Simulation summary

At the hybrid DFT (HSE06) level, a Si atom (bonded to 5 O at 1.65 to 1.81 Å; 1.8 Å from the defect's centre; 3.6 Å into the amorphous SiO2 from the interface) at an O dangling bond (backed by one Si) (charge -1; 4.0 Å into the amorphous SiO2 from the interface) in a stack of Si(001) with an overlayer of SiO2 (remark: one small model of the interface) shows an intrinsic-atomic-orbital (IAO) charge of Si (ground state) of 1.79 e.

According to hybrid DFT (HSE06), a Si atom (bonded to 2 O at 1.65 to 1.66 Å, 1 N at 1.78 Å and 1 Si at 2.43 Å; 1.5 Å from the defect's centre; 2.4 Å into the amorphous SiO2 from the interface at the Si face (0001) of 4H-SiC) at an O vacancy (charge 0; 2.0 Å into the amorphous SiO2 from the interface at the Si face (0001) of 4H-SiC) in a stack of 4H-SiC substrate with its polar faces covered by nitrided SiO2 (remark: one small model of the interface) has an intrinsic-atomic-orbital (IAO) charge of Si (ground state) of 1.25 e.